Task: estimate the SCAN result for ordered Hf0.5Zr0.5O2 (Cmmm) (remark: doubtful: it includes the strain energy of another functional's geometry).
Answer: energy relative to the Pban structure 19.40 meV/atom